calcite-type InBO3 in R-3c by r2SCAN meta-GGA => electron band mass 0.44 m_0
InGaAsCl in P3m1 by r2SCAN meta-GGA (remark: doubtful: it includes the strain energy of another functional's geometry) => enthalpy of formation -0.25 eV per atom